compound & symmetry & case & method & result \\
\hline
δ-AuSn & P63/mmc, No. 194 & Y incorporated on the Sn sublattice, 25% Y-doped & revTPSS & density of electronic states g(E) within roughly 0.4 eV on either side of the Fermi level 0.430 states/eV per atom \\
Ba2MgB2O6 & R-3m, No. 166 & Cl incorporated on the O sublattice, sublattice concentration 1/24 & DFT (LDA) & total magnetization of the cell 1 μ_B; largest local spin magnetic moment μ_spin 0.405 μ_B \\
TiMo2SiC4 (11-20) surface & P3m1, No. 156 & 8.3 Å thick layer & DFT (LDA) & electron affinity (EA) 4.4 eV \\
LiMnF4 & P21/c & (010) surface, 11.6 Å film & DFT-HSE06 & calculated band gap 3.9 eV \\
Ge3O4 (010) surface & Pbam, No. 55 & 8.4 Å thick layer & DFT-HSE06 & mean nearest-neighbour (NN) spacing 1.895 Å; film thickness (nucleus to nucleus) 6.923 Å; smallest interatomic separation 1.798 Å \\
Sc8C5 & C2/m, No. 12 & Zr incorporated on the Sc sublattice (site 2 of 3), sublattice concentration 1/16 & DFT-r2SCAN & unit-cell parameter a 11.12 Å; b lattice parameter 6.603 Å; lattice parameter c 7.950 Å; doped-site bond distance d_avg, averaged over the 3 nearest neighbours 2.177 Å; relative change in volume per atom -0.189 % \\
In4PAs3 & Pmn21 & - & PET-MAD-S 1.6 (machine-learned potential) & average volume per atom 28 Å³ per atom \\
PdAl3 & Pnma & - & r²SCAN+SOC & density of electronic states g(E) within roughly 0.4 eV on either side of the Fermi level 0.263 states/eV per atom \\